Ta5W3 (space group P4/mmm) / HSE06 / calculated energy band gap 0.0 eV
tetragonal BeAg2TiSe4 (space group I-4, tetragonal), under 3 GPa / PBEsol / calculated energy band gap 1.0 eV
TiN (space group P63/mmc) / PBEsol / calculated energy band gap 0.0 eV; vs experiment: TiN (phase not stated): band gap 0 eV (metallic, no gap)
tetragonal Sc3NiZn2 (space group P4/mmm, tetragonal) / PBEsol+DMFT / calculated energy band gap 0.0 eV
orthorhombic In2S2Se (space group Immm, orthorhombic) / r²SCAN / calculated energy band gap 0.7 eV
tetragonal Sr2Li2CoO2S2 (space group I4/mmm, tetragonal), +0.75% uniaxial strain parallel to [001] / HSE06 / calculated energy band gap 0.0 eV
tetragonal SnO2 (space group I-4, tetragonal) / evGW@r2SCAN / calculated energy band gap 5.8 eV; vs experiment: SnO2 (rutile, P42/mnm): band gap 3.7 eV
orthorhombic RbAgO2 (space group Pmmm, orthorhombic) / r2SCAN0 / calculated energy band gap 3.4 eV